First-principles data

r2SCAN-L gives Sc2VAlO6 (R3, no. 146) a largest spin moment on one atom of 1.762 μB.
DFT (LDA) gives Li2MnSnSe4 (I-4, no. 82) a largest spin moment on one atom of 4.043 μB.
DFT-r2SCAN predicts that Cs2MgMnCl6 (I4/mmm, no. 139) has a largest spin moment on one atom of 4.591 μB.
DFT-PBEsol predicts that SrCrMn2F8 (Cmmm, no. 65) (remark: not the ground state) has a largest spin moment on one atom of 4.328 μB.